Computed values

| crystal | system | functional | remark | result |
|---|---|---|---|---|
| (01-12)-oriented InF$_{3}$ surface | ligand transfer F* + SiCl4 → Cl* + SiFCl3, which hands Cl to a top In atom (originally bonded to 6 F; already with 1 Cl in place of as many F), 1.17 nm² cell | r2SCAN+rVV10 | this method missed its lab check on barriers; a lower path may exist | intrinsic activation energy (relative to the adsorbed reactant) 0.65 eV; transition-state energy relative to the separated reactants 0.15 eV |
| H-passivated InN(0001), except at the reaction site | reaction CH3* + H* → CH2* + H2(g) (elimination from an adsorbed fragment; the group's H leaves with the other site's H) at two neighbouring top atoms (In-CH3 and In-H), H on three top atoms in four, 1.30 nm² cell | HSE06-D3(BJ)//r2SCAN+rVV10 | not checked against measurements | activation energy E$_{a}$ 2.30 eV; reverse barrier from the adsorbed products 0.73 eV |
| Ge(111), with one F on each top Ge atom | etch step (*Ge)3GeF + NH3(g) → (*Ge)3Ge(NH2) + HF(g) (NH3 replacing F), 1.25 nm² cell | RPBE//r2SCAN+rVV10 | r2SCAN+rVV10 missed its lab check on barriers; the saddle may be that of another motion | E$_{TS}$ − E$_{intermediate}$ 0.49 eV; transition-state energy relative to the separated reactants 0.25 eV; reverse activation energy from an intermediate 0.21 eV; overall barrier including desorption (largest rise from any state to a later one) 0.55 eV |
| a-SiOₓ (x = 1.75, Si$_{40}$O$_{70}$ model) | reaction Si-Si + HCl → Si-Cl + H-Si of one molecule with one Si-Si bond, at the bond with the lowest transition state found | r2SCAN on r2SCAN+rVV10 geometries | barely checked against measurements; the glass is a bond-switching model; probably about 0.2 eV too low, to judge by coupled cluster on molecules | energy barrier relative to the most stable pre-reaction complex at the bond 1.42 eV |
| β-Si$_{3}$N$_{4}$(0001) with a NH$_{2}$ coverage of 6.0 nm⁻² and a NH coverage of 6.0 nm⁻² | etch step (*N)2Si(OH)2 + H3PO4(g) → (*N)Si(OH)2(OPO(OH)2)···*NH (H3PO4 adding across the Si-N back bond; once the site has reacted with 1 H2O; the site also has a dative bond to *NH2), 1.50 nm² cell | HSE06-D3(BJ)//r2SCAN+rVV10 | r2SCAN+rVV10 missed its lab check on barriers; a higher saddle may lie on the way | intrinsic activation energy (relative to the adsorbed reactant) 0.93 eV; transition-state energy relative to the separated reactants -0.62 eV; reverse activation energy from an intermediate 0.40 eV; overall barrier (largest rise from any state to a later one) 0.93 eV |
| α-quartz SiO$_{2}$(10-10) surface with 7.6 vicinal Si-OH groups per nm² | etch step (*O)2Si(OH)2 + H2O(g) + H2O(g) → (*O)Si(OH)3 + *OH + H2O(g) (H2O breaking the Si-O back bond, with a second H2O as the proton's relay; once the site has reacted with 1 H2O), 1.31 nm² cell | rev-vdW-DF2//r2SCAN+rVV10 | r2SCAN+rVV10 missed its lab check on barriers; a higher saddle may lie on the way | energy barrier from the adsorbed reactants to the transition state 1.57 eV; transition-state energy relative to the separated reactants 0.31 eV; reverse barrier from the adsorbed products 0.48 eV |
| clean Si(111)-2×2 with adatoms | reaction Sb(CH3)3(g) → Sb(CH3)2* + CH3* (dissociative adsorption; Sb(CH3)2 goes to the Si rest atom and CH3 to the Si adatom) at an adatom and the nearest rest atom (bare Si and bare Si), 1.54 nm² cell | RPBE//r2SCAN+rVV10 | r2SCAN+rVV10 missed its lab check on barriers; a spin crossing wasn't calculated; the path was followed in a higher electronic state; the surface has already gained unpaired spins | activation barrier from the adsorbed state 0.77 eV |
| amorphous HfO$_{2}$ surface with an OH density of 6.7 nm⁻² | reaction O-H* + Ta(NtBu)(NEt2)3 → O-Ta(NtBu)(NEt2)2* + HNEt2 (first ligand exchange), 1.19 nm² cell | ωB97M-V//r2SCAN+rVV10 | r2SCAN+rVV10 missed its lab check on barriers; a barrierless path may exist; crowded by its periodic images; one patch of a glass that a learned potential made | activation barrier from the adsorbed state 0.12 eV; transition-state energy relative to the separated reactants -1.67 eV |
| zb-ZnS(110), bare | etch step ClF3(g) → ClF2 (on 1 S and 1 Zn) + F (on 1 Zn) (ClF3 breaking its Cl-F bond), 1.22 nm² cell | HSE06-D3(BJ)//r2SCAN+rVV10 | not checked against measurements; a barrierless path may exist | intrinsic activation energy (relative to the adsorbed reactant) 0.19 eV; transition-state energy relative to the separated reactants -0.71 eV; transition-state energy relative to the final state, E$_{TS}$ − E$_{FS}$ 0.57 eV |
| fluorinated monoclinic ZrO2(-111), with 18.0 F per nm² | ligand transfer F* + SiCl4 → Cl* + SiFCl3, which hands Cl to a top Zr atom (originally bonded to 5 F and 3 O; already with 1 Cl in place of as many F), 1.33 nm² cell | rev-vdW-DF2//r2SCAN+rVV10 | r2SCAN+rVV10 missed its lab check on barriers; a higher saddle may lie on the way; the starting surface has a lower form; the surface is metastable, as it has a lower form | intrinsic activation energy (relative to the adsorbed reactant) 1.26 eV; transition-state energy relative to the separated reactants 0.91 eV; reverse barrier from the adsorbed products 0.53 eV |
| clean Co(0001) | reaction NMe2* → NMe* + CH3* (ligand's decomposition on a metal; following HNMe2 → NMe2* + H), 0.84 nm² cell | RPBE//r2SCAN+rVV10 | not checked against measurements | activation energy E$_{a}$ 1.35 eV; reverse barrier height E$_{b}$,rev 1.62 eV |
| hydroxylated (010) surface of β-Ga$_{2}$O$_{3}$ with terminal and bridging OH densities of 5.8 and 5.8 nm⁻², respectively | reaction O-Sn(tBu)(NMe2)2* + H2O → O-Sn(tBu)(NMe2)(OH)* + HNMe2 (co-reactant's ligand exchange; following O-H* + Sn(tBu)(NMe2)3 → O-Sn(tBu)(NMe2)2* + HNMe2; the grafted Sn is bonded to one O and one OH of the surface), 1.37 nm² cell | ωB97M-V//r2SCAN+rVV10 | r2SCAN+rVV10 missed its lab check on barriers; a higher saddle may lie on the way; a lower path may exist; the barrier may be largely the molecule's release from another site | activation barrier from the adsorbed state 1.23 eV; transition-state energy relative to the separated reactants 0.46 eV; reverse barrier from the adsorbed products 0.54 eV |
| GaN(10-10), clean except for one Mg in the nearest like top site not bonded to the site | reaction NH3(g) + CH3* → NH2* + CH4(g) (exchange with a surface group; the molecule's H atom bonds to the surface group's C atom, and the rest of the molecule stays on the surface) at a surface Ga atom, a neighbouring N bears H, 1.32 nm² cell | rev-vdW-DF2//r2SCAN+rVV10 | not checked against measurements | activation barrier from the adsorbed state 1.52 eV; transition-state energy relative to the separated reactants 0.05 eV; reverse barrier from the adsorbed products 0.93 eV |
| bare GaAs(110) facet | reaction MeOH → OMe* + H* (dissociative adsorption), 1.35 nm² cell | ωB97M-V//r2SCAN+rVV10 | r2SCAN+rVV10 missed its lab check on barriers | activation barrier from the adsorbed state 1.71 eV; transition-state energy relative to the separated reactants 0.69 eV; reverse barrier height E$_{b}$,rev 0.75 eV |
| amorphous Si2N2O with 1.7 NH2, 3.4 OH and 3.4 NH per nm² | etch step (*NH)2(*O)SiF + HF(g) → (*NH)(*O)SiF2 + *NH2 (HF breaking the Si-N back bond, with a neighbouring group of the surface as the proton's relay), at a site where one Si atom starts bonded to F at 1.59, O at 1.64, N at 1.69, N at 1.71 Å, 1.18 nm² cell | rev-vdW-DF2//r2SCAN+rVV10 | r2SCAN+rVV10 missed its lab check on barriers; its edge-sharing tetrahedra may be unusually reactive; one patch of a glass that a learned potential made; one site of one small amorphous model; the surface is metastable, as it has a lower form | intrinsic activation energy (relative to the adsorbed reactant) 1.25 eV; transition-state energy relative to the separated reactants 0.35 eV; transition-state energy relative to the final state, E$_{TS}$ − E$_{FS}$ 1.46 eV; overall barrier (largest rise from any state to a later one) 1.25 eV |
| (10-10) surface of GaN with one NH$_{2}$ group on each outermost gallium atom and one hydrogen atom on each outermost nitrogen atom | reaction N-H* + GaCl3 → N-GaCl2* + HCl (first ligand exchange), 0.99 nm² cell | RPBE//r2SCAN+rVV10 | r2SCAN+rVV10 missed its lab check on barriers | E$_{a}$ (from the adsorbed state) 0.56 eV; transition-state energy relative to the separated reactants -0.12 eV; reverse barrier from the adsorbed products 0.93 eV; overall energy barrier including desorption (largest rise from any state to a subsequent one) 0.91 eV |
| NiAl (110) surface, no adsorbates | etch step CH3Cl(g) → CH3 (on 1 Al) + Cl (on 1 Al and 2 Ni) (CH3Cl breaking its C-Cl bond), 0.92 nm² cell | r2SCAN+rVV10 | not checked against measurements | intrinsic activation energy (relative to the adsorbed reactant) 0.78 eV; transition-state energy relative to the separated reactants 0.43 eV; transition-state energy relative to the final state, E$_{TS}$ − E$_{FS}$ 1.66 eV; overall barrier (largest rise from any state to a later one) 0.78 eV |
| amorphous SiBCN with 8 at.% H (Si$_{28}$B$_{24}$N$_{54}$C$_{8}$H$_{10}$ model) | reaction B-N + CH3OH → B-OCH3 + H-N of one molecule with one B-N bond, at the bond with the lowest transition state found | r2SCAN+rVV10 | barely checked against measurements; the glass is a bond-switching model; this glass's gap and easiest reactions may be those of defects; probably about 0.2 eV too low, to judge by coupled cluster on molecules; the molecule may have easier ways to react; the attacked bond doesn't fully break | energy barrier relative to the most stable pre-reaction complex at the bond 0.06 eV |
| clean w-ZnO(10-10) | etch step *ZnF + HF(g) → *ZnF-F + H (on 1 O), where F is shared with Zn (HF splitting its H-F bond; once the site has reacted with 1 HF), 1.34 nm² cell | rev-vdW-DF2//r2SCAN+rVV10 | not checked against measurements; a barrierless path may exist; a higher saddle may lie on the way; a lower path may exist | energy barrier from the adsorbed reactants to the transition state 0.66 eV; transition-state energy relative to the separated reactants -0.34 eV; back-reaction barrier 0.59 eV |
| MgF2(110) | ligand transfer F* + B(CH3)3 → CH3* + BF(CH3)2, which hands CH3 to a top Mg atom (originally bonded to 5 F), 1.58 nm² cell | HSE06-D3(BJ)//r2SCAN+rVV10 | r2SCAN+rVV10 missed its lab check on barriers; a lower path may exist | intrinsic activation energy (relative to the adsorbed reactant) 2.27 eV; transition-state energy relative to the separated reactants 1.47 eV; reverse barrier from the adsorbed products 0.22 eV |
| clean Ag(111) | reaction MoO2Cl2 → MoO2Cl* + Cl* (dissociative adsorption), 1.15 nm² cell | rev-vdW-DF2//r2SCAN+rVV10 | r2SCAN+rVV10 missed its lab check on barriers; the saddle may be that of another motion | kinetic barrier, largest minimum-to-TS energy rise 0.12 eV; reverse reaction barrier, largest minimum-to-saddle-point rise 0.09 eV |
| hydroxylated bixbyite In2O3(111), with 3.4 bridging OH per nm² | reaction O-H* + GaCl3 → O-GaCl2* + HCl (first ligand exchange), 1.78 nm² cell | rev-vdW-DF2//r2SCAN+rVV10 | r2SCAN+rVV10 missed its lab check on barriers; other bonds change too; the saddle covers only part of the step | activation barrier from the adsorbed state 1.38 eV; transition-state energy relative to the separated reactants -0.91 eV; reverse activation energy from an intermediate 1.36 eV; overall energy barrier including desorption (largest rise from any state to a later one) 1.39 eV |
| AlN (10-10) surface, otherwise clean | reaction H2(g) + C2H5* → H* + C2H6(g) (exchange with a surface group; the molecule's H atom bonds to the surface group's C atom, and the rest of the molecule stays on the surface) at a surface Al atom, a neighbouring N bears H, 1.23 nm² cell | HSE06-D3(BJ)//r2SCAN+rVV10 | not checked against measurements | activation barrier from the adsorbed state 0.93 eV; transition-state energy relative to the separated reactants 0.60 eV; reverse barrier from the adsorbed products 1.22 eV |
| amorphous Ta$_{2}$O$_{5}$ surface with an OH density of 4.7 nm⁻² | reaction O-H* + O-AlMe2* → (O)2AlMe* + CH4 (later ligand exchange; following O-H* + AlMe3 → O-AlMe2* + CH4; the grafted Al is bonded to one O and one OH of the surface), 1.27 nm² cell | r2SCAN+rVV10 | this method missed its lab check on barriers; one patch of a glass that a learned potential made | activation energy E$_{a}$ 0.96 eV; reverse barrier from the adsorbed products 1.26 eV |